Simulation summary

DFT (PBEsol) gives ZnCd2O3 (Cc) an average volume per atom of 14.5 Å³/atom.

DFT (r2SCAN) gives Zn4Cd2S2TeSe3 (C2) an average volume per atom of 24.5 Å³/atom.

HISS predicts that scandium digermanide (ScGe2) (Cmcm) (+3.6% uniaxial strain along [001]) has a near-Fermi-level density of states (DOS, window half-width ≈ 0.2 eV) of 0.286 states/eV per atom, a total energy per atom referenced to zero strain of 12.25 meV atom⁻¹ and a σ (uniaxial, tension positive) of 6.104 GPa.

hybrid DFT (HSE06) predicts that calcium platinum nitride (CaPtN) (P4_2/mmc) has a bulk modulus B_0 of 114 GPa.